Computed values

Si self-diffusion along the Σ9 (221)[1-10] symmetric tilt grain boundary in diamond-cubic Si, q = 0 by HSE06 (remark: not checked against measurements; not relaxed in its magnetic state) → vacancy formation energy of Si 3.63 eV